Calculated properties

formula & method & enthalpy of formation [eV/atom] \\
\hline
ullmannite (NiSbS) & r²SCAN & -0.35 \\